tetragonal In3AgAs2S2 (P-4m2, #115) was studied in PET-MAD-S 1.6 (machine-learned potential), where its formation energy equals -0.47 eV/atom. Within GW (G0W0@r2SCAN), monoclinic ScSb3Se4Te2 (Cm, #8) is found to have a calculated smallest direct gap of 1.180 eV. MgPtF6 (P-31c) was studied in SevenNet-0 (machine-learned potential), where its elastic constant C44 equals 36.29 GPa, its Poisson's ratio (Hill average) equals 0.241, its longitudinal speed of sound in a polycrystal equals 3.626 km/s, its transverse speed of sound in a polycrystal equals 2.118 km/s and its elastic Debye temperature equals 298.8 K. Within DFT-LDA, trigonal Al3B3Sb4As2 (P3m1, #156) is found to have a formation energy of 0.21 eV/atom. triclinic CuAs2O6 (P-1, #2) was studied in r2SCAN meta-GGA, where its largest spin moment on one atom equals 0.638 μB. Within SevenNet-l3i5 (machine-learned potential), monoclinic CrNb3 (C2/m, #12) (remark: doubtful: it relaxed to a cell whose proportions differ from the given one's by over 8%) is found to have a volume of 16.9 Å³/atom. Within optPBE-vdW, orthorhombic Ga5Al3Ca2 (Amm2, #38) is found to have a density of states within about 0.2 eV of the Fermi level of 0.244 states/eV per atom and an energy relative to the C222 order of 40.47 meV/atom. orthorhombic Cr2Ti2CN3 (Cmm2, #35) (+0.5% axial strain in the [001] direction) was studied in r2SCAN meta-GGA, where its longest distance from Cr to its first shell of neighbours equals 2.158 Å and its mean transverse strain equals -0.086 %. orthorhombic Pd7Pt (Cmmm, #65) was studied in PET-MAD-S 1.6 (machine-learned potential), where its volume equals 14.9 Å³/atom. Within HSE06 hybrid DFT, monoclinic Ga2K2As3 (P21/c, #14) (+0.75% axial strain in the [100] direction) is found to have a longest distance from K to its first shell of neighbours of 3.708 Å and a mean transverse strain of -0.143 %. orthorhombic C8H10 (Pbca, #61) ((100) plane strained biaxially by -4.5%) was studied in DFT-LDA, where its lowest optical phonon at the zone centre (negative if imaginary) equals 24.32 cm⁻¹. Fe4PtPd (F-43m) (spins parallel) was studied in DFT (PBEsol), where its density of states within about 0.2 eV of the Fermi level equals 0.792 states/eV per atom and its largest spin moment on one atom equals 2.298 μB. trigonal Al2In4P5As (P3m1, #156) ((0001) plane strained biaxially by +0.8%) was studied in HSE06 hybrid DFT, where its calculated smallest direct gap equals 1.560 eV, its hole mass (harmonic mean over directions) equals 0.274 m_e, its energy relative to the unstrained cell equals 1.496 meV/atom and its mean in-plane stress, positive in tension equals 1.223 GPa. Within MACE-MPA-0 (machine-learned potential), tetragonal WC (P4/nmm, #129) is found to have a formation energy of 0.24 eV/atom. Measurements on WC (P-6m2) find a formation enthalpy of -41 kJ/mol, or -0.212 eV/atom (298 K). Within DFT (PBEsol), CoAuInSb (Pm) (Pm order with 50% unlike pairs) is found to have a volume of 19.4 Å³/atom. monoclinic MnCa2S3 (C2/m, #12) (at p = 4 GPa) was studied in HSE06 hybrid DFT, where its largest spin moment on one atom equals 4.392 μB. orthorhombic AgC2N3 (Pnma, #62) (at p = 8 GPa) was studied in DFT (PBEsol), where its electron effective mass equals 0.63 m_e. tetragonal AlCoCr6 (P4/mmm, #123) was studied in SevenNet-l3i5 (machine-learned potential), where its volume equals 12.2 Å³/atom. triclinic FeCuBr2I2 (P1, #1) ((001) plane strained biaxially by -1%) was studied in DFT (PBEsol), where its magnetic moment equals 0.00 μB/atom. tetragonal Cr3MnTe4 (P-42m, #111) was studied in DFT-LDA, where its magnetic moment equals 0.07 μB/atom. Within MACE-MPA-0 (machine-learned potential), InPbBi (Pnma) (remark: without LO-TO splitting) is found to have a highest zone-center phonon of 79 cm-1. Li3BiSe4 (Cmmm) was studied in PET-OMAD-S (machine-learned potential), where its volume equals 20.3 Å³/atom. Within MS-B86bl, hexagonal Cd3Ir2Sc3 (P-62m, #189) is found to have a calculated band gap of 0.00 eV. tetragonal Fe5ZrSc4 (P4/mmm, #123) (at p = 2 GPa) was studied in HSE06 hybrid DFT, where its calculated band gap equals 0.00 eV.